Compound	Space group	System	Functional	Remark	Ionization energy [eV]
double perovskite Ba₂MnMoO₆(100) slab	Fm-3m	terminated by a half layer of Ba, with O beneath, from the bulk band edges	r2SCAN+U	-	2.81
CaCu2O3	Pmmn	(001) surface, ending in Ca over O, from the bulk band edges	r2SCAN meta-GGA	The ionisation energy lies outside the usual range, so it may be wrong	1.75
ZnBe₃O₄(110) slab	I-42m	ZnBeO₂-terminated, with O beneath, from the bulk band edges	r2SCAN meta-GGA	-	6.22
Sr₂RuO₅(001) slab	Pnma	Sr-terminated, with O beneath, from the bulk band edges	r2SCAN meta-GGA	-	3.46
BaCuSi2O6	I4/mmm	(001) surface, ending in half a plane of Ba over CuO4, from the bulk band edges	r2SCAN meta-GGA	-	3.52
In₂SiS₃(100) slab	P-1	In-terminated, with S beneath, from the bulk band edges	r2SCAN+rVV10	-	4.95
BaFe₂(P₂O₇)F₂(010) slab	Pmmn	terminated by a half layer of Fe, with O beneath, from the bulk band edges	HSE06 hybrid DFT	-	5.53
CaYCuS3	Cmcm	(010) surface, ending in Ca over 2 S, from the bulk band edges	HSE06 hybrid DFT	-	3.99
Nb9O21(PO4)	I-4	(120) surface, ending in O over O, O, O and O, from the bulk band edges	r2SCAN meta-GGA	-	8.24
α-Ca(BH₄)₂(111) slab	Fddd	terminated by a half layer of H, with H beneath, from the bulk band edges	r2SCAN meta-GGA	-	7.83
ordered ZnSiAs₀.₅P₁.₅(11-1) slab	C2	ZnP-terminated, with SiP beneath, from the bulk band edges	r2SCAN meta-GGA	-	5.48
SrAl2S4	Fddd	(010) surface, ending in S over 2 Sr, from the bulk band edges	r2SCAN meta-GGA	-	5.53
Ca₂Bi₂O₂S₃(001) slab	C2/m	terminated by a half layer of S, with Bi beneath, from the bulk band edges	HSE06 hybrid DFT	-	5.34
Ba2Si	Pnma	(101) surface, ending in Ba over Si, from the bulk band edges	HSE06 hybrid DFT	-	2.30
BiIn₂Te₄(101) slab	P4/nnc	terminated by a half layer of Te, with a half layer of In, a half layer of Te and Te beneath, from the bulk band edges	HSE06 hybrid DFT	-	5.66
AgCuIn₂S₄(101) slab	I-4	S-terminated, with In beneath, from the bulk band edges	r2SCAN meta-GGA	-	5.53